With DFT-r2SCAN, we obtain for CsKLa2Th2Ti2O12 [Pmma] a density ρ of 6.35 g/cm³ and an energy of cohesion of 6.72 eV atom⁻¹. Calculations on Ba7Al12O25 [R3m] with DFT-HSE06 yield a density ρ of 3.38 g/cm³ and a decomposition energy ΔEd (compound minus competing phases) of 76 meV per atom. With HSE06+D3, we obtain for HfS2 [R-3m] a cell volume per atom of 21.7 Å³/atom. With HSE06+D3, we obtain for KMg2BiTe [Pnma] a cell volume per atom of 30.7 Å³/atom. Calculations on Y9Pt6Ga27H [#44] (treated as non-magnetic) with DFT-r2SCAN yield a density ρ of 8.29 g/cm³, an energy of cohesion of 4.22 eV atom⁻¹ and a DOS at EF of 0.202 per eV per atom. With r2SCAN+D4, we obtain for Ga8Sb3Se8 [#147] a density ρ of 4.93 g/cm³ and a decomposition energy ΔEd (compound minus competing phases) of 28 meV per atom. With DFT-r2SCAN, we obtain for Mg3Be8SnTe12 [P1] a high-frequency dielectric constant ε∞ (r2SCAN) of 7.44. With r2SCAN+rVV10, we obtain for CsHf2PTe2 [#164] a cell volume per atom of 27.2 Å³/atom. Calculations on Ni9Ir2Zn [#164] with DFT-r2SCAN yield a largest local moment of 0.83 Bohr magnetons, a saturation magnetisation μ_0M_s of 0.70 T, a spin polarization ratio at the Fermi energy (absolute value) of 65 % and a lowest energy among non-FM spin configurations, referenced to FM of 24 meV per magnetic atom. Calculations on LiAsTeO6 [#146] with DFT-r2SCAN yield a density ρ of 5.68 g/cm³, a decomposition energy ΔEd (compound minus competing phases) of 107 meV per atom and an energy of cohesion of 3.91 eV atom⁻¹. With DFT-r2SCAN, we obtain for ThMnSi [P4/nmm] a formation enthalpy of -0.56 eV atom⁻¹. Calculations on double perovskite Sr2ScTaO6 [#14] with DFT-r2SCAN yield a density ρ of 6.31 g/cm³, a decomposition energy ΔEd (compound minus competing phases) of -77 meV per atom and an energy of cohesion of 6.75 eV atom⁻¹. Calculations on Ca4SnSe4S [C2/m] with DFT-r2SCAN yield a magnetic moment per atom of 0.00 Bohr magnetons per atom. With DFT-r2SCAN, we obtain for HgMnTeO6 [#149] a largest local moment of 2.48 Bohr magnetons, a saturation magnetisation μ_0M_s of 0.00 T and a lowest energy among non-FM spin configurations, referenced to FM of -3 meV per magnetic atom. Calculations on NbSbO5 [#9] with DFT-r2SCAN yield a magnetic moment per atom of 0.00 Bohr magnetons per atom. Calculations on MnIn17Ga18As35Se [#6] with r2SCAN+rVV10 yield a modulus of elasticity of 90 GPa. With DFT-r2SCAN, we obtain for MgMnSc4S8 [#216] a cell volume per atom of 21.4 Å³/atom. Calculations on Y6ZrN6F2 [#166] with DFT-r2SCAN yield a bulk modulus K of 125 GPa. Calculations on TiZnGa2 [#51] with DFT-r2SCAN yield a modulus of rigidity of 79 GPa and a modulus of elasticity of 193 GPa. With DFT-r2SCAN, we obtain for Ta3Ga2Si4 [Fddd] a bulk modulus K of 182 GPa. Calculations on Rb2Co3Ga13 [#51] with DFT-r2SCAN yield a modulus of rigidity of 34 GPa and a modulus of elasticity of 85 GPa. Calculations on CoTe3 (10-2) [#14] (treated as non-magnetic) with r2SCAN+rVV10 yield an electron work function of 4.57 eV. With DFT-r2SCAN, we obtain for SnNb2O4 [#51] a magnetic moment per atom of 0.00 Bohr magnetons per atom. With DFT-r2SCAN, we obtain for Ba6NiBi2 (010) [#38] a surface formation energy of 0.31 J/m2.